Simulation summary

MgZr2 (C2/m) / BEEF-vdW / density of states within about 0.4 eV of the Fermi level 0.896 states/eV per atom
hexagonal CN$_{4}$Nb$_{3}$Ti$_{2}$ (P$\bar{6}$m2), neutral vacant titanium site (VTi), 40 atoms per supercell, pure elements as reference / SG4 (remark: doubtful: it includes the strain energy of another functional's geometry) / formation energy 3.97 eV